Calculations on HfNF (space group P63/mmc) with r²SCAN yield a ΔH<sub>f</sub> of -2.8 eV atom⁻¹.

With GGA-PBE, we obtain for GdPaO4 (space group P4/mmm) a ΔH<sub>f</sub> of -3.7 eV atom⁻¹.

With r2SCAN+rVV10, we obtain for manganite (MnO(OH)) a ΔH<sub>f</sub> of -1.8 eV atom⁻¹. In the lab, it shows a formation enthalpy of -577 kJ/mol, or -1.5 eV/atom (monoclinic, 298 K).

Calculations on CsRbPtAs<sub>2</sub> (space group Cmcm, orthorhombic) with r2SCAN+rVV10 yield a ΔH<sub>f</sub> of -0.6 eV atom⁻¹.

With r2SCAN+U, we obtain for CsNiCl<sub>3</sub> (space group P6<sub>3</sub>/mmc, hexagonal) a ΔH<sub>f</sub> of -1.6 eV atom⁻¹.

Calculations on Na<sub>2</sub>PtGe (space group P6<sub>3</sub>/mmc, hexagonal) with r2SCAN+rVV10 yield a ΔH<sub>f</sub> of -0.4 eV atom⁻¹.

With r²SCAN, we obtain for Fe<sub>3</sub>InTe<sub>3</sub> (space group C2/m, monoclinic) a ΔH<sub>f</sub> of -0.1 eV atom⁻¹.

Calculations on Ba2RhNbO6 (space group Fm-3m) with r²SCAN yield a ΔH<sub>f</sub> of -2.7 eV atom⁻¹.

Calculations on Sr2BiFeO6 (space group Fm-3m) with r2SCANh yield a ΔH<sub>f</sub> of -2.1 eV atom⁻¹.

With r2SCAN+rVV10, we obtain for CsRb<sub>2</sub>As (space group P6<sub>3</sub>mc, hexagonal) a ΔH<sub>f</sub> of -0.4 eV atom⁻¹.

With r2SCAN+rVV10, we obtain for Zr<sub>2</sub>ZnN (space group P6<sub>3</sub>/mmc, hexagonal) a ΔH<sub>f</sub> of -1.1 eV atom⁻¹.

With r²SCAN, we obtain for SrGa<sub>4</sub> (space group I4/mmm, tetragonal) a ΔH<sub>f</sub> of -0.5 eV atom⁻¹.

Calculations on Th<sub>2</sub>TeI<sub>2</sub> (space group R-3m, rhombohedral) with r2SCAN+rVV10 yield a ΔH<sub>f</sub> of -1.2 eV atom⁻¹.

With r2SCAN+rVV10, we obtain for IrPS (space group P2<sub>1</sub>3, cubic) a ΔH<sub>f</sub> of -0.9 eV atom⁻¹.

Calculations on Ca3Sn (space group Pm-3m) with r²SCAN yield a ΔH<sub>f</sub> of -0.5 eV atom⁻¹.

With rev-vdW-DF2, we obtain for NaSnAs (space group P6<sub>3</sub>mc, hexagonal) a ΔH<sub>f</sub> of -0.3 eV atom⁻¹.